First-principles data

* gas-phase reaction BMe2(OtBu) → BMe2 + OtBu: PBE0-D3(BJ) (remark: not checked against measurements) BDE at 298 K 538.6 kJ mol⁻¹, reaction entropy at 298 K and 1 bar 192 J/(mol K)
* Al(C2H5)2Br adsorbed at the Al-terminated γ-TiAl(110) surface: optB88-vdW//rev-vdW-DF2 (remark: the same calculation in rev-vdW-DF2 missed its lab check; some starts fell apart, so it may be short-lived) Ead (negative = bound) -1.52 eV, ΔE_form (ref. Al(s), HBr(g), CH4(g), H2(g)) -0.02 eV